Crystal & Case & Theory & Remark & Base-10 logarithm of the equilibrium fractional coverage of the intact adsorbate at 250 °C, without reactions \\
\hline
methylated a-SiO$_{2}$ slab modeling SiOCH, bearing 2.8 Si-CH$_{3}$ groups and 1.4 OH groups per nm² & Co(CO)3(NO) adsorbed, surface cell area 1.45 nm², p = 10 Pa & transition-state theory on HSE06-D3(BJ)//r2SCAN+rVV10 & not checked against measurements; its electronic state is in doubt; one patch of a glass that a learned potential made; the slab may have a lower form & -8.2 \\